DFT results

Boltzmann equation in r2SCAN gives GdTb(PO4)2 in I-4m2 an off-diagonal share of the lattice thermal conductivity at 300 K from r2SCAN Boltzmann transport of 2.24 % and a ⟨Γ/ω⟩ (phonon BTE, r2SCAN, 300 K) of 1.06 %.

r²SCAN predicts that Fe3CoGa in Cm has a shear modulus of 79 GPa and a Young's modulus of elasticity of 204 GPa.